Computed values

bare Mo(110), surface Mo atom (bonded to 10 Mo, and to Mg of the adsorbate; 0.1 Å below the adsorbate-free surface's top heavy atom; one of 2 alike) beside intact adsorbed MgCp2, coverage 0.89 per nm² / r2SCAN+rVV10 (remark: partly dissociated, with a bond stretched by over 18%) / minimum bond distance r_min(Mo–Mo): 2.59 angstrom / longest Mo-Mo bond distance: 3.23 angstrom / Mo–Mg bond length to the adsorbate: 2.80 angstrom